Calculated properties

dissociative electron attachment to gas-phase NbCl5(OH2) yielding NbCl4(OH2)⁻ + Cl | B2GP-PLYP-D3(BJ)//ωB97X-D3(BJ) (remark: not checked against measurements) | 0 K thermochemical limit for the reaction: 0.68 eV
dissociative electron capture by NbI yielding Nb⁻ + I in the gas phase | PBE0-D3(BJ)//ωB97X-D3(BJ) (remark: not checked against measurements; includes a large, rough spin-orbit shift; an atom's spin-orbit lowering may be too small) | 0 K thermochemical limit for the reaction: 2.68 eV
ion-pair dissociation of gaseous BN into N⁺ and B⁻ by electron impact, parent molecule: boron mononitride | B2GP-PLYP-D3(BJ)//ωB97X-D3(BJ) (remark: not checked against measurements) | 0 K thermochemical limit for the reaction: 18.76 eV
gas-phase dissociative ionization e⁻ + AlMe(NH2)2 → AlMe(NH2) + NH2⁺ + 2 e⁻ | B2GP-PLYP-D3(BJ)//ωB97X-D3(BJ) (remark: not checked against measurements) | 0 K thermochemical limit for the reaction: 15.66 eV
gas-phase dissociative ionization e⁻ + NiCl2(OMe2) → NiCl2 + Me2O⁺ + 2 e⁻ | B2GP-PLYP-D3(BJ)//ωB97X-D3(BJ) (remark: not checked against measurements) | 0 K thermochemical limit for the reaction: 10.82 eV
gas-phase electron-impact dissociative ionization TiBr + e⁻ → Br⁺ + Ti + 2e⁻ | ωB97M-V//ωB97X-D3(BJ) (remark: not checked against measurements; includes a large, rough spin-orbit shift; a ground state's spin is unsure) | 0 K thermochemical limit for the reaction: 15.32 eV
electron-induced cleavage of a free GeH3(NH2) molecule into neutral GeH3, the NH2⁺ fragment ion and 2 outgoing electrons | CCSD(T)//ωB97X-D3(BJ) (remark: not checked against measurements) | 0 K thermochemical limit for the reaction: 14.69 eV
the gas-phase dissociative electron attachment e⁻ + SiHFI → SiHI⁻ + F | CCSD(T)//ωB97X-D3(BJ) (remark: not checked against measurements) | 0 K thermochemical limit for the reaction: 3.54 eV
gas-phase dissociative electron attachment e⁻ + Ga(CH2Ph)Cl2 → GaCl2⁻ + CH2Ph | B2GP-PLYP-D3(BJ)//ωB97X-D3(BJ) (remark: not checked against measurements; spin-contaminated) | 0 K thermochemical limit for the reaction: -0.19 eV
dissociative electron attachment to gas-phase BBr2(SH) yielding Br⁻ and BBr(SH) | CCSD(T)//ωB97X-D3(BJ) (remark: not checked against measurements) | 0 K thermochemical limit for the reaction: 0.92 eV
the gas-phase ion-pair formation e⁻ + RuF → Ru⁺ + F⁻ + e⁻ | ωB97M-V//ωB97X-D3(BJ) (remark: not checked against measurements; an atom's spin-orbit lowering may be too small) | 0 K thermochemical limit for the reaction: 8.10 eV
gas-phase dissociative ionization e⁻ + GaMe(OEt) → GaMe + OEt⁺ (rearranged) + 2 e⁻ | B2GP-PLYP-D3(BJ)//ωB97X-D3(BJ) (remark: not checked against measurements) | 0 K thermochemical limit for the reaction: 8.65 eV
formation of AsH2⁻ and neutral AsH2 by electron attachment to gas-phase As2H4, parent molecule: diarsane | B2GP-PLYP-D3(BJ)//ωB97X-D3(BJ) (remark: not checked against measurements) | 0 K thermochemical limit for the reaction: 0.89 eV
gas-phase dissociative ionization e⁻ + HfCp2(OMe)2 → HfCp(OMe)2 + Cp⁺ + 2 e⁻ | PBE0-D3(BJ)//ωB97X-D3(BJ) (remark: not checked against measurements) | 0 K thermochemical limit for the reaction: 11.76 eV
gas-phase electron-impact dissociative ionization e + YCl2(NCO) → YCl(NCO)⁺ + Cl + 2e | r2SCAN-D4//ωB97X-D3(BJ) (remark: not checked against measurements) | 0 K thermochemical limit for the reaction: 11.70 eV
gas-phase dissociative electron attachment e⁻ + BCl2(OSiMe3) → BCl(OSiMe3) + Cl⁻ | PBE0-D3(BJ)//ωB97X-D3(BJ) (remark: not checked against measurements) | 0 K thermochemical limit for the reaction: 1.56 eV
gas-phase electron-impact dissociative ionization e + MoOCl3 → MoOCl2⁺ + Cl + 2e | PBE0-D3(BJ)//ωB97X-D3(BJ) (remark: not checked against measurements) | 0 K thermochemical limit for the reaction: 12.55 eV
dissociative electron attachment to gas-phase C6F6 yielding F⁻ and C6F5, parent molecule: hexafluorobenzene | B2GP-PLYP-D3(BJ)//ωB97X-D3(BJ) (remark: not checked against measurements) | 0 K thermochemical limit for the reaction: 1.86 eV
gas-phase electron-impact dissociative ionization e + CuHF → CuF⁺ + H + 2e | r2SCAN-D4//ωB97X-D3(BJ) (remark: not checked against measurements) | 0 K thermochemical limit for the reaction: 12.40 eV
gas-phase dissociative ionization e⁻ + MoCp(NO) → Mo(NO) + Cp⁺ + 2 e⁻ | PBE0-D3(BJ)//ωB97X-D3(BJ) (remark: not checked against measurements; a ground state's spin is unsure) | 0 K thermochemical limit for the reaction: 11.75 eV
the gas-phase dissociative electron attachment e⁻ + GeEt3 → GeEt2⁻ + C2H5 | ωB97M-V//ωB97X-D3(BJ) (remark: not checked against measurements) | 0 K thermochemical limit for the reaction: 1.31 eV
the gas-phase dissociative ionization e⁻ + SiMe3(O2CH) → SiMe2(O2CH) + CH3⁺ + 2 e⁻ | PBE0-D3(BJ)//ωB97X-D3(BJ) (remark: not checked against measurements) | 0 K thermochemical limit for the reaction: 13.82 eV
gas-phase dissociative ionization e⁻ + Si(vinyl)3 → Si(vinyl)2⁺ + C2H3 + 2 e⁻ | ωB97M-V//ωB97X-D3(BJ) (remark: not checked against measurements) | 0 K thermochemical limit for the reaction: 10.56 eV
the gas-phase dissociative ionization e⁻ + TaF4(NHMe) → TaF4 + NHMe⁺ (rearranged) + 2 e⁻ | ωB97M-V//ωB97X-D3(BJ) (remark: not checked against measurements) | 0 K thermochemical limit for the reaction: 9.93 eV